Simulation summary

When Ni3B in Pnma (at 300 K) is calculated with DFT (r2SCAN), the frequency at which the normalised accumulated lattice thermal conductivity reaches 50% is 81 cm^-1 and the frequency at which the normalised accumulated lattice thermal conductivity reaches 90% is 205 cm^-1.